Q: What does HSE06 hybrid DFT give for Na3EuTi2Nb2O12 [P1]?
A: The theoretical direct band gap is 3.04 eV.

Task: estimate the HSE06 hybrid DFT result for SrCuNi2F8 [Cmmm].
Answer: theoretical direct band gap 4.54 eV

Q: What does r2SCAN meta-GGA give for CsAuF3 [C2/m]?
A: The theoretical direct band gap is 1.31 eV and the theoretical energy gap including spin-orbit interaction is 1.19 eV.

Task: estimate the HSE06 hybrid DFT result for K3Ce2TmS6 [C2/m] (remark: 4f levels left out).
Answer: theoretical direct band gap 3.01 eV

Q: What does HSE06 hybrid DFT give for Ca2TmPaO6 [R3] (remark: 4f levels left out)?
A: The theoretical direct band gap is 5.47 eV, the theoretical energy gap including spin-orbit interaction is 5.10 eV and the theoretical SOC-corrected minimum direct gap is 5.17 eV.

Task: estimate the r2SCAN meta-GGA result for NaLa(NH2)4 [Cc].
Answer: theoretical direct band gap 3.29 eV

Q: What does HSE06 hybrid DFT give for Ba6As3Br2Cl [P-3m1]?
A: The theoretical direct band gap is 1.76 eV and the theoretical energy gap including spin-orbit interaction is 1.73 eV.

Task: estimate the HSE06 hybrid DFT result for B2AsP [P-4m2].
Answer: theoretical direct band gap 2.00 eV and theoretical energy gap including spin-orbit interaction 1.76 eV

Q: What does r2SCAN+rVV10 give for TlAgTe [Pnma]?
A: The theoretical direct band gap is 0.95 eV and the theoretical energy gap including spin-orbit interaction is 0.59 eV.

Task: estimate the HSE06 hybrid DFT result for Mg5ZnO6 [C2/m].
Answer: theoretical direct band gap 5.89 eV and theoretical energy gap including spin-orbit interaction 5.50 eV

Task: estimate the HSE06 hybrid DFT result for Ca2CuTaO6 [P2_1/m].
Answer: theoretical direct band gap 1.27 eV, theoretical energy gap including spin-orbit interaction 1.03 eV and theoretical SOC-corrected minimum direct gap 1.27 eV

Task: estimate the HSE06 hybrid DFT result for Na3H2F [C2/c].
Answer: theoretical direct band gap 5.48 eV and theoretical energy gap including spin-orbit interaction 5.21 eV